DFT results

Formula, Symmetry, Case, Method, Remark, Result
CeCuOS, P4/nmm, -, HSE06, -, highest spin magnetic moment among all atomic sites 0.958 μ_B
AlIn2PAs2, No. 1, "Si_Al defect (next to 4 As), 1 in every 4 substituted", r2SCAN, doubtful, total magnetization of the cell 0.274 μ_B; highest spin magnetic moment among all atomic sites 0.047 μ_B
RhIr4, No. 166, "(10-11) surface, film thickness 7.0 Å", PBEsol, -, vacuum work function 5.30 eV
Ga4Zn3PdSr2, No. 21, "Ge_Ga defect (site 2 of 3), 1 in every 12 substituted", r2SCAN, -, average DOS within approximately ±0.4 eV of the Fermi level 0.395 states/eV per atom
Pd2P, No. 225, "(111) surface, film thickness 16.3 Å", r2SCAN+D3(BJ)-ATM, -, surface energy γ 1.03 J m-2
Al3PAsSb, No. 20, -, PBEsol, -, formation energy from the elements -0.35 eV atom⁻¹
Co2B (dicobalt boride), No. 140, "P_B defect, 25% P-doped", HISS, -, average DOS within approximately ±0.4 eV of the Fermi level 0.203 states/eV per atom; spin polarisation of the electronic states near the Fermi level 14.84 %; total magnetization of the cell 11.97 μ_B; highest spin magnetic moment among all atomic sites 1.651 μ_B
InGa3Sb4, Pm, "neutral Ga vacancy (site 2 of 3), 32-atom cell", r2SCAN-L, -, calculated energy gap between occupied and unoccupied states 0.000 eV
NiPt4RuSi4, No. 6, -, HSE06, -, calculated E_gap 0.00 eV
InYb3C, No. 221, "Mg_In defect, 1 in every 8 substituted", PBEsol, -, ΔE_sub 1.05 eV
MgZn2N2, P-3m1, "(10-11) surface, 12.8 Å film", HSEsol, -, calculated minimum direct energy gap 1.285 eV
AlGaSeS, No. 164, -, MACE-MPA-0+D3(BJ) (machine-learned potential), -, lowest zone-center optical phonon frequency (negative if imaginary) 26.10 1/cm
Zr4SnC2Sb, P-6m2, "(11-20) surface, 8.4 Å film", LDA, -, average DOS within approximately ±0.2 eV of the Fermi level 0.490 states/eV per atom
Sn4NiPd, No. 14, "(010) surface, film thickness 13.9 Å", r2SCAN+rVV10, doubtful, average DOS within approximately ±0.2 eV of the Fermi level 0.342 states/eV per atom
LiBr (lithium bromide), No. 136, "Te_Br defect, 1 in every 16 substituted", LDA, -, total magnetization of the cell 1 μ_B; highest spin magnetic moment among all atomic sites 0.347 μ_B
AgP2BiSe6, No. 148, "2D sheet, 2 layers thick", LDA, -, CBM effective mass 0.18 m₀
RhZrMg, No. 62, -, r2SCAN, -, average DOS within approximately ±0.4 eV of the Fermi level 0.583 states/eV per atom
NbRhO4, No. 109, "(110) surface, film thickness 11.9 Å", PET-MAD-S 1.6 (machine-learned potential), -, surface energy γ 1.30 J m-2
LaYRuCu, F-43m, "(110) surface, 9.8 Å film", r2SCAN+SOC, doubtful: it includes the strain energy of another functional's geometry, surface energy γ 0.96 J m-2
GaB2P2Sb, No. 156, "(11-20) surface, film thickness 7.2 Å", r2SCAN+D4, -, calculated E_gap 0.50 eV
MnSr2TeO6, No. 87, -, r2SCAN, not the ground state; doubtful, hole eff. mass (directional harmonic avg.) 1.005 m₀
ordered Hf0.5Ti0.5O2, No. 30, "neutral V_Hf defect, 24-atom supercell", PBEsol, -, mean radial displacement of the defect's first coordination shell (positive outward) 0.171 angstrom; maximum displacement of a host atom from its unrelaxed position 0.359 angstrom
Ga2V8C3N3, No. 164, -, AM05, -, average DOS within approximately ±0.4 eV of the Fermi level 0.614 states/eV per atom
Hf2Sc3N4, No. 12, "(001) surface, film thickness 20.2 Å", PBEsol, -, vacuum work function 3.70 eV